Calculated properties

With r²SCAN+rVV10, we obtain for (1,3-cyclohexadiene)(p-cymene)ruthenium adsorbed on a full inhibitor layer of (dimethylamino)trimethylsilane (bound by SiMe3(NMe2) + H* → SiC3H9* + C2H7N; 2.8 per nm²) on amorphous SiO2 with 4.1 OH per nm² (1.45 nm² cell) (remark: not checked against measurements; one patch of a glass that a learned potential made; the slab has a lower form) a molecular adsorption energy (negative if bound) of -0.68 eV. Calculations on bis(cyclopentadienyl)dimethylhafnium adsorbed on a full inhibitor layer of butanethiol (bound by BuSH + OH* → C4H9S* + H2O; 3.3 per nm²), less one molecule per cell, on amorphous HfO2 with 6.7 OH per nm² (1.19 nm² cell) with rev-vdW-DF2//r²SCAN+rVV10 (remark: not checked against measurements; one patch of a glass that a learned potential made) yield a molecular adsorption energy (negative if bound) of -0.74 eV. With rev-vdW-DF2//r²SCAN+rVV10, we obtain for (dimethylamino)trimethylsilane adsorbed on clean Ru(0001) (cell footprint 1.01 nm²) (remark: this method missed its lab check on desorption) a molecular adsorption energy (negative if bound) of -1.10 eV. With optB88-vdW//r²SCAN+rVV10, we obtain for pentakis(dimethylamido)tantalum adsorbed on a full inhibitor layer of acetic acid (bound by AcOH → C2H3O2* + ½ H2; 6.7 per nm²) on bare Cu(111) (1.48 nm² cell) (remark: not checked against measurements) a molecular adsorption energy (negative if bound) of -0.78 eV. With r²SCAN+rVV10, we obtain for AlCl3 adsorbed on a full inhibitor layer of butanethiol (bound by BuSH → C4H9* + S* + ½ H2; 2.7 per nm²), less one molecule per cell, on bare W(110) (1.48 nm² cell) (remark: not checked against measurements) a molecular adsorption energy (negative if bound) of -2.54 eV. Calculations on dicarbonyl(cyclopentadienyl)(ethyl)ruthenium adsorbed on amorphous Si3N4 with 4.3 NH2 and 4.3 NH per nm² (1.16 nm² cell) with rev-vdW-DF2//r²SCAN+rVV10 (remark: not checked against measurements; one patch of a glass that a learned potential made; the slab has a lower form) yield a molecular adsorption energy (negative if bound) of -0.70 eV. With optB88-vdW//r²SCAN+rVV10, we obtain for MoCl5 adsorbed on O-terminated TiN(111) with 1 ML O on the sites of the next N layer and H on 1/3 of the O atoms (cell footprint 0.93 nm²) (remark: not checked against measurements; includes a rearrangement of the surface) a molecular adsorption energy (negative if bound) of -2.00 eV. Calculations on dichlorobis(cyclopentadienyl)hafnium adsorbed on amorphous TiO₂ with 4.1 OH/nm² (cell footprint 1.46 nm²) with ωB97M-V//r²SCAN+rVV10 (remark: not checked against measurements; one patch of a glass that a learned potential made) yield a molecular adsorption energy (negative if bound) of -1.52 eV.